Simulation summary

Q: What does r2SCAN meta-GGA give for Cu5Au5In2 (space group C2/m)?
A: The average QTAIM charge of Cu is 0.21 e, the average QTAIM charge of Au is -0.53 e and the average QTAIM charge of In is 0.78 e.

Task: estimate the r2SCAN meta-GGA result for the nickel aluminum arsenide Ni12AlAs3 (space group P4/mmm).
Answer: average QTAIM charge of Ni -0.13 e, average QTAIM charge of Al 2.02 e and average QTAIM charge of As -0.15 e

Q: What does r2SCAN meta-GGA give for La2Cu2Au3 (space group Cmcm)?
A: The average QTAIM charge of La is 1.62 e, the average QTAIM charge of Cu is -0.07 e and the average QTAIM charge of Au is -1.03 e.

Q: What does r2SCAN+U give for the thallium silver neptunium bromide Tl2AgNpBr8 (space group P2/m)?
A: The average QTAIM charge of Tl is 0.75 e, the average QTAIM charge of Ag is 0.64 e, the average QTAIM charge of Np is 2.18 e and the average QTAIM charge of Br is -0.54 e.

Task: estimate the r2SCAN meta-GGA result for Y2ZnSe (space group Cmcm).
Answer: average QTAIM charge of Y 1.60 e, average QTAIM charge of Zn -1.58 e and average QTAIM charge of Se -1.62 e

Q: What does r2SCAN+rVV10 give for C5H11CuN3O3 (space group P-1)?
A: The average QTAIM charge of Cu is 1.15 e, the average QTAIM charge of C is 1.03 e, the average QTAIM charge of O is -1.16 e, the average QTAIM charge of N is -1.30 e and the average QTAIM charge of H is 0.10 e.

Q: What does r2SCAN meta-GGA give for the gold germanide AuGe2 (space group Pnnm)?
A: The average QTAIM charge of Au is -0.75 e and the average QTAIM charge of Ge is 0.37 e.

Q: What does r2SCAN meta-GGA give for UCoGa5 intermetallic (space group P4/mmm)?
A: The average QTAIM charge of U is 1.20 e, the average QTAIM charge of Co is -0.51 e and the average QTAIM charge of Ga is -0.14 e.

Q: What does r2SCAN+rVV10 give for Y4TeSe3 (space group Pm-3m)?
A: The average QTAIM charge of Y is 1.66 e, the average QTAIM charge of Te is -1.69 e and the average QTAIM charge of Se is -1.65 e.

Q: What does r2SCAN+U give for Ba2NiPdO5 (space group Cmc21)?
A: The average QTAIM charge of Ba is 1.56 e, the average QTAIM charge of Ni is 1.28 e, the average QTAIM charge of Pd is 1.26 e and the average QTAIM charge of O is -1.13 e.

Q: What does r2SCAN meta-GGA give for Gd4O4(BO3)Cl (space group P21/c)?
A: The average QTAIM charge of Gd is 2.16 e, the average QTAIM charge of B is 2.41 e, the average QTAIM charge of O is -1.47 e and the average QTAIM charge of Cl is -0.80 e.

Q: What does r2SCAN meta-GGA give for BaKBP2O8 (space group Cc)?
A: The average QTAIM charge of K is 0.89 e, the average QTAIM charge of Ba is 1.71 e, the average QTAIM charge of B is 2.47 e, the average QTAIM charge of P is 3.87 e and the average QTAIM charge of O is -1.60 e.

Task: estimate the r2SCAN meta-GGA result for hafnium fluoride (space group P21/c).
Answer: average QTAIM charge of Hf 2.97 e and average QTAIM charge of F -0.74 e

Q: What does r2SCAN meta-GGA give for PtCu2Al6 intermetallic (space group Immm)?
A: The average QTAIM charge of Pt is -4.15 e, the average QTAIM charge of Cu is -2.95 e and the average QTAIM charge of Al is 1.67 e.

Q: What does r2SCAN meta-GGA give for Li4Au2InAl intermetallic (space group P-4m2)?
A: The average QTAIM charge of Li is 0.85 e, the average QTAIM charge of Au is -2.22 e, the average QTAIM charge of In is -0.19 e and the average QTAIM charge of Al is 1.22 e.

Task: estimate the r2SCAN meta-GGA result for the calcium nickel silicide Ca3Ni3Si2 (space group Pnma).
Answer: average QTAIM charge of Ca 1.06 e, average QTAIM charge of Ni -0.68 e and average QTAIM charge of Si -0.57 e

Task: estimate the r2SCAN+U result for MnRbPO4 (space group P21).
Answer: average QTAIM charge of Rb 0.89 e, average QTAIM charge of Mn 1.54 e, average QTAIM charge of P 3.86 e and average QTAIM charge of O -1.57 e

Task: estimate the r2SCAN meta-GGA result for KRaBP2O8 (space group Cc).
Answer: average QTAIM charge of K 0.90 e, average QTAIM charge of Ra 1.74 e, average QTAIM charge of B 2.46 e, average QTAIM charge of P 3.87 e and average QTAIM charge of O -1.60 e

Task: estimate the r2SCAN+rVV10 result for BaSrPb2I8 (space group P2/m).
Answer: average QTAIM charge of Ba 1.51 e, average QTAIM charge of Sr 1.55 e, average QTAIM charge of Pb 1.06 e and average QTAIM charge of I -0.65 e

Q: What does r2SCAN meta-GGA give for the barium aluminum silicide BaAlSi (space group P-6m2)?
A: The average QTAIM charge of Ba is 1.16 e, the average QTAIM charge of Al is 1.13 e and the average QTAIM charge of Si is -2.29 e.

Q: What does r2SCAN+rVV10 give for C17H12ClNO5 (space group P-1)?
A: The average QTAIM charge of C is 0.38 e, the average QTAIM charge of H is 0.09 e, the average QTAIM charge of O is -1.19 e, the average QTAIM charge of N is -1.31 e and the average QTAIM charge of Cl is -0.25 e.

Q: What does r2SCAN meta-GGA give for YNi4Ga6 intermetallic (space group P-6m2)?
A: The average QTAIM charge of Y is 1.72 e, the average QTAIM charge of Ni is -0.62 e and the average QTAIM charge of Ga is 0.13 e.

Task: estimate the r2SCAN meta-GGA result for Y12Cu5Sn (space group Immm).
Answer: average QTAIM charge of Y 1.08 e, average QTAIM charge of Cu -2.09 e and average QTAIM charge of Sn -2.48 e

Q: What does r2SCAN meta-GGA give for Sr2FeC2N2 (space group Ibam)?
A: The average QTAIM charge of Sr is 1.48 e, the average QTAIM charge of Fe is 0.55 e, the average QTAIM charge of C is -0.07 e and the average QTAIM charge of N is -1.69 e.